Formula, Symmetry, Functional, Calculated VBM–CBM gap [eV]
ReTeS, "F-43m, No. 216", r2SCAN, 0.24